the gas-phase ion-pair formation e⁻ + GeMe3(NEt2) → GeMe2(NEt2)⁺ + CH3⁻ + e⁻ was studied in ωB97M-V//ωB97X-D3(BJ) (remark: not checked against measurements), where its thermochemical threshold at 0 K equals 8.80 eV.
Within B2GP-PLYP-D3(BJ)//ωB97X-D3(BJ), the gas-phase ion-pair dissociation e⁻ + Nb(O)H₂ → NbH₂⁺ (rearranged) + O⁻ + e⁻ (remark: not checked against measurements) is found to have a thermochemical threshold at 0 K of 13.64 eV.
Within CCSD(T)//ωB97X-D3(BJ), the gas-phase ion-pair formation e⁻ + InH2(SMe) → InH(SMe)⁺ + H⁻ + e⁻ (remark: not checked against measurements) is found to have a thermochemical threshold at 0 K of 8.98 eV.
the gas-phase dissociative ionization e⁻ + ZnEt2(OH2) → ZnEt(OH2) + C2H5⁺ + 2 e⁻ was studied in B2GP-PLYP-D3(BJ)//ωB97X-D3(BJ) (remark: not checked against measurements), where its thermochemical threshold at 0 K equals 10.93 eV.